{"formula": "4H-carborundum", "case": "Ti at an interstitial site", "xc": "DD-RSH-CAM", "Ti–C nearest-neighbour bond length for charge +4 [Å]": 1.96, "Ti–C nearest-neighbour bond length for charge +3 [Å]": 1.97, "Ti–C nearest-neighbour bond length for charge +2 [Å]": 2.09, "Ti–C nearest-neighbour bond length for charge +1 [Å]": 2.12, "Ti–C nearest-neighbour bond length for charge 0 [Å]": 2.13, "Ti–C nearest-neighbour bond length for charge -1 [Å]": 2.15}